At the HSE06//r2SCAN+rVV10 level, a rearranged form of hydroxylated tetragonal SrTiO3(001), SrO-ended, with OH that bridge two Sr and lattice OH, after replacing 6.6 OH per nm² by F (1.21 nm² cell) shows a change in vacuum level on surface modification, aligned to the potential in the slab interior of 1.55 eV. According to HSE06//r2SCAN+rVV10, a single Ge atom adsorbed on clean AlN(101̄0) (remark: the same calculation in r2SCAN+rVV10 missed its lab check on barriers; assumes that the spin changes freely along the path) has an E_a for hopping along the fast-diffusion direction of 0.141 eV and an activation energy for adatom hopping in the second easiest direction of 1.624 eV. At the HSE06 on r2SCAN geometries level, an O atom (bonded to 2 Ga and 1 Zn; 3.52 Å from the defect) at an O vacancy holding one H (charge -1; as H on metal; the missing O was bonded to 2 Ga and 1 Zn; nearest metals Ga at 1.6 Å, Zn at 1.8 Å, Ga at 3.1 Å, Zn at 3.4 Å and Ga at 3.5 Å) in amorphous Ga-Zn-O with Ga:Zn = 2:1 (remark: such values missed their lab check; a learned potential made the glass; metals trap two of the electrons) shows a C_Q(¹⁷O) of 5.93 MHz. At the RPBE on r2SCAN geometries level, vacancy-mediated Rh diffusion in HfB₂ (space group P6/mmm, #191) (on Hf's site, paired with a vacancy of Hf) (remark: the same calculation in r2SCAN missed its lab check; may not be converged with the cell's size) shows an E_a for diffusion at constant c_v of 4.31 eV.